First-principles data

Task: estimate the r2SCAN result for Fe2Co2Ge (#166).
Answer: heat of formation -0.13 eV per atom

Q: What does r2SCAN give for Ba3SrCu2Se4 (#11)?
A: The heat of formation is -1.84 eV per atom.

Task: estimate the r2SCAN result for Nb2V4InSn (#59).
Answer: heat of formation -0.15 eV per atom

Task: estimate the r²SCAN+U result for Li2NiMn2AlO8 (#19).
Answer: heat of formation -2.15 eV per atom

Q: What does r2SCAN give for BaCo4Pt2 (#147)?
A: The heat of formation is -0.33 eV per atom.

Q: What does r2SCAN give for Mn3Pd7 (C2/m)?
A: The heat of formation is -0.41 eV per atom.

Task: estimate the r²SCAN+rVV10 result for Sn3O5Te (P2/m).
Answer: heat of formation -1.61 eV per atom

Q: What does r2SCAN give for Mg5B4 (P-6m2)?
A: The heat of formation is -0.12 eV per atom.